Computed values

At the HSE06 hybrid DFT level, a vanadium-on-silicon substitution in 3C-silicon carbide (3C polytype, charge -1, spin 1, about Td symmetry, nucleus: Si with 4 C at 1.88 to 1.89 Å, 4.35 Å from the atom with the most spin, mean of 6 alike) (remark: the isotropic part lacks core polarization) shows an A_iso(²⁹Si) of -0.56 MHz and an axial component b of the ²⁹Si hyperfine tensor (A∥ = a + 2b) of -0.20 MHz.